DFT results

Al3P2As [P3m1, #156], +1.5% [1-100] uniaxial strain, lateral dimensions fixed | PET-OMAD-S (machine-learned potential) | energy difference ΔE with respect to the unstrained lattice: 2.119 meV/atom | σ (uniaxial, tension positive): 2.082 GPa
YCuSnSe2S [Cc, #9], (100) in-plane biaxial strain of +2.4%, no out-of-plane cell relaxation | r²SCAN+rVV10 | energy difference ΔE with respect to the unstrained lattice: 8.594 meV/atom | mean biaxial stress (tension positive): 2.310 GPa
Li5NBr2 [Immm], +2.25% shear strain between [010] and [100] | r²SCAN | energy difference ΔE with respect to the unstrained lattice: 0.666 meV/atom | shear stress: 0.553 GPa
Pb3MgSe2Te2 [R3m], +2% biaxial strain in the (10-10) plane | PBEsol | energy difference ΔE with respect to the unstrained lattice: 5.403 meV/atom | mean biaxial stress (tension positive): 1.467 GPa
SrPd2In [P63/mmc, #194], -1% uniaxial strain parallel to [11-20] | PET-OMat-S (machine-learned potential) | energy difference ΔE with respect to the unstrained lattice: 0.544 meV/atom | σ (uniaxial, tension positive): -0.737 GPa
HfPt3S8 [P-3m1, #164], (0001) in-plane biaxial strain of +3%, no out-of-plane cell relaxation | r²SCAN+D3(BJ) | energy difference ΔE with respect to the unstrained lattice: 25.33 meV/atom | mean biaxial stress (tension positive): 6.535 GPa
wurtzite BP [P63mc, #186], (11-20) in-plane biaxial strain of +2.25%, no out-of-plane cell relaxation | r²SCAN | energy difference ΔE with respect to the unstrained lattice: 16.60 meV/atom | mean biaxial stress (tension positive): 9.654 GPa
RbLi2SbBr6 [R-3, #148], (0001) in-plane biaxial strain of -0.8% | MS2 | energy difference ΔE with respect to the unstrained lattice: 0.527 meV/atom | mean biaxial stress (tension positive): -0.285 GPa
GeBi2Te4 [R-3m, #166], -2.4% uniaxial strain parallel to [1-100] | rVV10 | energy difference ΔE with respect to the unstrained lattice: 3.163 meV/atom | σ (uniaxial, tension positive): -1.232 GPa
GeSiC2 [P-6m2], +0.5% uniaxial strain along [11-20] | GFN1-xTB (tight binding) | energy difference ΔE with respect to the unstrained lattice: 0.428 meV/atom | σ (uniaxial, tension positive): 1.508 GPa
Sc2AlN3 [I4/mmm, #139], +2.25% uniaxial strain parallel to [001] | GAM | energy difference ΔE with respect to the unstrained lattice: 3.720 meV/atom | σ (uniaxial, tension positive): 4.998 GPa
GaAlB2N4 [Pm, #6], (010) in-plane biaxial strain of +3%, no out-of-plane cell relaxation | LAK | energy difference ΔE with respect to the unstrained lattice: 30.37 meV/atom | mean biaxial stress (tension positive): 19.28 GPa
D03 Cu3Al, +1% uniaxial strain parallel to [001] | HSE06 (remark: doubtful: the k-mesh, or the interpolation on it, may be too coarse) | energy difference ΔE with respect to the unstrained lattice: -0.115 meV/atom | σ (uniaxial, tension positive): 0.235 GPa
TiPd2 [I4/mmm], +1% uniaxial strain along [100] | vdW-DF2 (remark: doubtful) | energy difference ΔE with respect to the unstrained lattice: -0.604 meV/atom
sphalerite (ZnS), (110) in-plane biaxial strain of +2%, no out-of-plane cell relaxation | r²SCAN | energy difference ΔE with respect to the unstrained lattice: 8.321 meV/atom | mean biaxial stress (tension positive): 3.446 GPa
CuAu-ordered CuInS2, (110) in-plane biaxial strain of +3%, no out-of-plane cell relaxation | LDA | energy difference ΔE with respect to the unstrained lattice: 18.56 meV/atom | mean biaxial stress (tension positive): 4.563 GPa
MgBi4O8 [P-1], -2% biaxial strain in the (001) plane | r²SCAN+D3(BJ)-ATM | energy difference ΔE with respect to the unstrained lattice: 6.950 meV/atom | mean biaxial stress (tension positive): -3.798 GPa
chalcostibite CuSbS2 [Pnma, #62], (001) in-plane biaxial strain of -1.6% | PBEsol | energy difference ΔE with respect to the unstrained lattice: 3.549 meV/atom | mean biaxial stress (tension positive): -1.815 GPa
HfNb2N [P4/nmm, #129], (001) in-plane biaxial strain of +1% | OFR2 | energy difference ΔE with respect to the unstrained lattice: 2.454 meV/atom | mean biaxial stress (tension positive): 2.909 GPa
Sb2Se2Te [R3m], -1.2% uniaxial strain along [1-100] | LDA | energy difference ΔE with respect to the unstrained lattice: 0.853 meV/atom | σ (uniaxial, tension positive): -0.801 GPa
CaMg2CdO4 [Cmmm], -3% biaxial strain in the (001) plane | vdW-DF2 | energy difference ΔE with respect to the unstrained lattice: 18.90 meV/atom | mean biaxial stress (tension positive): -8.228 GPa
Ir4P4Te3S [R3, #146], (0001) in-plane biaxial strain of +3%, no out-of-plane cell relaxation | r²SCAN+D3(BJ) | energy difference ΔE with respect to the unstrained lattice: 36.14 meV/atom | mean biaxial stress (tension positive): 10.18 GPa
Ag10PtAu [Fmmm, #69], (100) in-plane biaxial strain of +3% | PBEsol (remark: doubtful) | energy difference ΔE with respect to the unstrained lattice: 17.35 meV/atom
Cd4HgS3Te2 [R3m, #160], under +4.5% shear between [11-20] and [1-100] | Stillinger-Weber (force field) | energy difference ΔE with respect to the unstrained lattice: 4.511 meV/atom | shear stress: 1.148 GPa